First-principles data

S bound to the N vacancy in TaN (space group P-6m2, No. 187) was studied in PBEsol on rescaled r2SCAN geometries (remark: not checked against measurements; the small cell strains the interstitial, raising its energy), where its log10 of the vacancy-to-host-atom ratio at which half of the sulfur is trapped at 100 °C equals -119.6, its log10 of the vacancy-to-host-atom ratio at which half of the sulfur is trapped at 400 °C equals -66.1 and its log10 of the vacancy-to-host-atom ratio at which half of the sulfur is trapped at 800 °C equals -41.3.
Within r2SCAN meta-GGA, S trapped at a vacancy of V in VSi2 (space group P6222) (remark: not checked against measurements) is found to have a log10 of the vacancy-to-host-atom ratio at which half of the sulfur is trapped at 100 °C of -49.6, a log10 of the vacancy-to-host-atom ratio at which half of the sulfur is trapped at 400 °C of -28.1 and a log10 of the vacancy-to-host-atom ratio at which half of the sulfur is trapped at 800 °C of -18.1.
S bound to the Ti vacancy in TiSi<sub>2</sub> (space group Fddd, No. 70) was studied in RPBE on rescaled r2SCAN geometries (remark: not checked against measurements; the lowest interstitial has a host atom off its site, which may take a high barrier to reach), where its log10 of the vacancy-to-host-atom ratio at which half of the sulfur is trapped at 800 °C equals -11.2.